Computed values

r²SCAN+rVV10 predicts that Gd-doped, O-deficient tetragonal HfO₂ (P42/nmc) with Gd on 6.25% of cation sites and compensating vacancies on 1.56% of O sites (Hf₃₀Gd₂O₆₃ SQS supercell, one configuration, matched to the polar phase's (111) plane at +3% biaxial strain, own lowest-energy orientation) (remark: this method missed its lab check; the tetragonal cell is distorted, and is tetragonal only on average) has an energy relative to the polar orthorhombic Pca2_1 film of -7.2 meV per formula unit.

harmonic transition-state theory on RPBE//rev-vdW-DF2 predicts that the surface step Si₂H₆* + Cl* → SiH₃SiH₂* + HCl* on the Ni/Si-terminated NiSi(111) surface at a preadsorbed Cl coverage of 6.9 nm⁻² (slab cell with a surface area of 1.16 nm²) (remark: the surface itself rearranges) has a lg(k_rev/s⁻¹) at 300 °C, site-normalised, unit coverages of 0.6.

r²SCAN+rVV10 gives the band of the Al-O stretch of OH bonded to two Al and Ru (2 modes per cell) at the reacting site after the step O-H* + Ru(EtCp)2 → O-Ru(EtCp)* + EtCpH on α-Al₂O₃(0001) (hydroxylated, bridging OH: 15.3 nm⁻²) (1.4 nm² per periodic cell) (remark: the product may have lower forms) a bond length averaged over the stretching bonds of 1.839 Å and a Cartesian force constant of the bonded pair projected onto the bond axis of 8.6 eV/Å².

LAK on r²SCAN geometries predicts that an O atom (bonded to 2 Ga and 1 Zn; 3.21 Å from the defect) at an O vacancy with one H 2.1 Å away (charge -1; as H on metal; the missing O was bonded to 3 Ga; the metals nearest to the vacant site are Ga at 1.5 Å, Ga at 1.6 Å, Ga at 2.1 Å, Ga at 3.2 Å and Zn at 3.3 Å) in amorphous Ga-Zn oxide (Ga:Zn = 5:1) (remark: such values missed their lab check; a learned potential made the glass; metals trap two of the electrons) has a ¹⁷O NMR quadrupolar coupling parameter C_Q of -4.79 MHz.

HSE06+D3(BJ)//r²SCAN+rVV10 predicts that a single Ru adatom on hydroxylated monoclinic HfO2(-111), with 2.3 terminal OH and 2.3 bridging OH per nm² (no reaction with the surface) (remark: the same calculation in r2SCAN+rVV10 missed its lab check; the intact adatom is only metastable) has an E_b = E_slab + E_atom − E_slab+atom of 2.47 eV.

rev-vdW-DF2 gives the transition state for diffusion of F into the Al-terminated γ-TiAl(110) surface (indices of the four-atom cell, the most weakly bound atom of an adsorbed layer of 4.4 F atoms/nm² (3 per cell), with the others left on the surface, between its most stable site up to 2.15 Å deep and that 2.15 to 5 Å deep) a lower of the two F vibrational frequencies perpendicular to the path (host atoms fixed) of 273 cm^-1 and a frozen-host vibration frequency of the fluorine atom for the harder of its two modes transverse to the path of 480 cm^-1.

HSE06 gives the complex formed by Fe on the Ga site and a vacant N site in wurtzite gallium(III) nitride (spin magnetic moments of 4 and 3 μB in charge states 0 and -1, respectively) a (0/1-) acceptor level above the valence band of 2.65 eV and a (0/1-) acceptor level below the conduction band of 0.56 eV.

HSE06+D3(BJ) predicts that substitutional S on the O site near the interface of amorphous HfO₂ on monolayer MoS₂ (3-coordinated site (all Hf) in amorphous HfO₂, 6.0 Å away from interface 1) (remark: one site in one model; a metastable level; this method missed its lab check; includes rebonding) has a ΔQ = (Σ m_i ΔR_i²)^½ between charge states +2 and +1 of 16.3 amu^½ Å.

rev-vdW-DF2 gives cyclo-CCHCHCHCHCH/RuAl(110) (Al/Ru termination) (remark: this method missed its lab check) an E_form using CH₄ gas and H₂ gas as references of 5.53 eV.

LAK ΔSCF on r²SCAN geometries gives a Ga atom (with a share of the trapped electrons; neighbours O at 1.92, 1.96 and 1.98 Å; nearest metal In at 2.78 Å; 1.61 Å from the defect) at an O vacancy (charge 0; the missing O was bonded to 3 In and 1 Ga; nearest metals Ga at 1.6 Å, In at 1.8 Å, In at 2.6 Å, In at 2.7 Å and Ga at 3.2 Å) in amorphous In-Ga-Zn-O (In:Ga:Zn = 1:4:1) (remark: not checked against measurements; a learned potential made the glass) a ΔBE(Ga 2p) relative to the Ga mean in the defect-free film of -0.13 eV.

r2SCAN predicts that Hf diffusion via vacancies in NiSi₂ (nickel disilicide) (Fm3̄m) (Ni-site species + V_Ni pair, chemical-potential range cut off by elemental precipitation or spontaneous vacancies, stability against other compounds not imposed) (remark: this method missed its lab check; diffusion in real samples may be far faster) has a Q with thermal equilibrium vacancies (Ni-rich limit) of 3.57 eV and a Q with thermal equilibrium vacancies (Si-rich limit) of 3.24 eV.

PBEsol gives the band of the bend of CH bonded to two C and two Ru (mixed with the bend of CH bonded to two C and Ru; the higher in wavenumber of 2 such; one mode per cell) at the reacting site before the step C5H5* → C5H4* + H* (earlier: Cp is adsorbed alone) on bare Ru(0001) (1.0 nm² cell) (remark: such values missed their lab check in r2SCAN+rVV10) an ω_harm of 873 cm^-1.

HSE06 predicts that V_O + Cl near the interface of a-HfO₂ on a-SiO₂ (distance from interface 1 into the amorphous HfO₂: 1.2 Å) (remark: one site in one model) has a total spin magnetisation in charge state -1 of 0.00 μ_B, a minimum bond length at the Cl atom (Cl–Hf bond), charge state -1 of 2.526 Å and a q_IAO(Cl), charge state -1 of -0.26 e.

PBEsol on HSE06 geometries predicts that the complex formed by a substitutional B atom and a substitutional Se atom in diamond cubic silicon (charge 0, spin 1/2, about Cs symmetry, nucleus: Si with 4 Si at 2.36 to 2.37 Å, 5.87 Å from the atom with the most spin, mean of 2 alike) (remark: probably depends on the cell's size; the isotropic part lacks core polarization) has an A_iso(²⁹Si) of -16.0 MHz and an anisotropic part b of the silicon-29 hyperfine interaction (where A∥ = a + 2b) of -0.34 MHz.

ωB97X-D3(BJ) predicts that the gas-phase protolysis Ru(CH3)Cp(CO)2 + CH3CH2OH → Ru(CH3CH2O)Cp(CO)2 + CH4 has a first reactant's reacting Ru–C bond length of 2.12 Å, a Mayer bond order of the reacting Ru-C bond in the first reactant of 0.94, a Ru partial charge in the first reactant (Hirshfeld scheme) of 0.33 e, an internuclear distance of the reacting H–O bond in the second reactant of 0.96 Å and a Mayer bond order (MBO) of the reactive H–O bond in the second reactant of 0.98.

r2SCAN predicts that Re diffusion via vacancies in Os (osmium) (P6₃/mmc) (Os-site substitutional–vacancy pair, vacancy also on the Os site) has a q_Bader(Re) at the transition state of 0.46 e, a m_Re at the TS of 0 μ_B, a V_rel (saddle point) of -0.2 Å^3 and a nearest rhenium-osmium distance at the transition state of 2.67 Å.

HSE06 on r²SCAN geometries gives a Zn atom (bonded to 4 O; 3.09 Å from the defect) at interstitial H (charge -1; as H on metal; nearest metals Zn at 1.7 Å, Zn at 1.9 Å, Zn at 2.0 Å, Zn at 3.1 Å and Zn at 3.4 Å) in amorphous In-Ga-Zn oxide (In:Ga:Zn = 1:3:6) (remark: such values missed their lab check; a learned potential made the glass; usually not the lowest form at this charge; includes a lasting rearrangement of the glass) a ⁶⁷Zn quadrupolar coupling constant C_Q of -23.0 MHz.

HSE06 on r²SCAN geometries gives a Ga atom (bonded to 4 O; 3.10 Å from the defect) at interstitial H (charge +1; as a hydroxyl; nearest metals Ga at 2.5 Å, In at 2.7 Å, In at 2.9 Å, Zn at 3.1 Å and Ga at 3.1 Å) in amorphous In-Ga-Zn-O (In:Ga:Zn = 2:3:1) (remark: such values missed their lab check; a learned potential made the glass) a quadrupole interaction constant C_Q of the ⁷¹Ga nucleus of -10.7 MHz.

DD-PBE0 on HSE06 geometries gives vanadium on the Zr site in monoclinic zirconium dioxide (charge -1, spin 1, about C1 symmetry, nucleus: Zr with 7 O at 2.08 to 2.27 Å, 3.42 Å from the atom with the most spin) (remark: hardly checked against measurements for such a metal; the isotropic part is numerically unsure by about 3 MHz; the isotropic part lacks core polarization) a ⁹¹Zr Fermi contact term A_iso of -2.34 MHz.

r²SCAN+rVV10 predicts that initially bare Rh(111), after adsorbing 5.4 O per nm² (0.75 nm² cell) (remark: from a provisional projection; r2SCAN+rVV10's magnetism here may be an artefact) has an average ICOHP between an added O atom in an fcc hollow and its 3 bonded Rh neighbors of -3.33 eV and a mean ICOBI bond order of the O–Rh bonds of an fcc-site O adatom bonded to 3 Rh of 0.47.

PBEsol gives the band of the bend of OH bonded to Ga and In (the highest in wavenumber of 4 such; one mode per cell) at the reacting site before the step O-H* + MoO2Cl2 → O-MoO2Cl* + HCl on amorphous InGaZnO4 with 6.9 OH per nm² (1.2 nm² cell) (remark: such values missed their lab check in r2SCAN+rVV10; one small patch, and a learned potential made the glass) an ω_harm of 1073 cm^-1.

HISS gives the complex formed by Ca on the Ga site and a vacant O site in monoclinic gallium(III) oxide (4 O around the Ga site (mean 1.84 Å) and 3 Ga around the O site (mean 1.91 Å), M = 1 μ_B for charge +2, 0 μ_B for charge +1, charge +1 in its metastable form) (remark: the host also self-traps holes; such barriers missed their lab check, and real ones can be far lower) a classical hole capture barrier at charge +1 from the configuration coordinate diagram of 0.02 eV and a Marcus barrier for valence-band hole capture by the +1 charge state of 0.02 eV.

r2SCAN predicts that the complex formed by an interstitial O atom and an interstitial O atom in zinc-blende Si₀.₅Ge₀.₅ (F4̄3m) (an ordered alloy, charge 0, Cs symmetry, local vibrational mode: the highest of 7, mainly a stretch of Si-O) has a ¹⁶O → ¹⁸O isotope shift of the harmonic frequency (both defect O atoms substituted) of -39.6 cm^-1 and a ²⁸Si→³⁰Si isotope shift of the harmonic frequency for one Si atom 1.61 Å from the defect's O of -8.7 cm^-1.

r²SCAN+rVV10 gives the band of the C-C stretch of CH3 bonded to C (mixed with the symmetric N-C stretch of CH bonded to two C and N; the 3rd highest in wavenumber of 3 such; one mode per cell) at the reacting site after the step SiH3(NiPr2) → SiH3* + NiPr2* on bare (110)-oriented Mo (1.1 nm² per periodic cell) (remark: such values missed their lab check in r2SCAN+rVV10; the product may have lower forms) an ω_harm of 759 cm^-1 and a harmonic wavenumber with deuterium substituted for hydrogen of 700 cm^-1.